{"formula": "intermetallic Zr4CoAg (110)", "sg": "P4/mmm", "case": "9.0 Å thick film", "xc": "vdW-DF-C09", "theoretical energy band gap [eV]": 0.00}
{"formula": "Mg3PdZn", "sg": "C2/m", "case": "(001) surface, 11.3 Å film", "xc": "r2SCAN+SOC", "theoretical energy band gap [eV]": 0.00}
{"formula": "intermetallic Mg3HfZr2Ni3", "sg": "Amm2", "xc": "PBEsol", "theoretical energy band gap [eV]": 0.00}
{"formula": "ruthenium rhodium telluride (RuRhTe4)", "sg": "P21/c", "xc": "LDA", "theoretical energy band gap [eV]": 0.00}
{"formula": "LaAuZn2", "sg": "Cmcm", "case": "(001) surface, 10.1 Å film", "xc": "BEEF-vdW", "theoretical energy band gap [eV]": 0.00}
{"formula": "lithium aluminum gallium oxide (Li3AlGa2O6)", "sg": "Cm", "case": "(010) facet, 9.2 Å thick film", "xc": "HSE06", "theoretical energy band gap [eV]": 3.57}
{"formula": "Nb3TeCl7", "sg": "P-3m1", "case": "isolated sheet, 1L", "xc": "LDA", "theoretical energy band gap [eV]": 0.75}
{"formula": "ordered Ag2CdSn0.5Ge0.5S4", "sg": "Pm", "xc": "GW (G₀W₀@HSE06)", "theoretical energy band gap [eV]": 1.76}
{"formula": "cesium gold iodide (Cs3Au2I)", "sg": "C2/c", "xc": "HSE06", "theoretical energy band gap [eV]": 3.39}
{"formula": "hafnium nitride (Hf2N)", "sg": "P-3m1", "case": "(10-10) facet, 11.1 Å thick film", "xc": "r²SCAN", "theoretical energy band gap [eV]": 0.00}
{"formula": "Hg2CdSTe2 (100)", "sg": "Cmc21", "case": "13.3 Å thick film", "xc": "PBEsol", "theoretical energy band gap [eV]": 0.82}
{"formula": "ordered In0.8Al0.2As0.6Sb0.4", "sg": "Cm", "xc": "HSE12", "theoretical energy band gap [eV]": 0.52}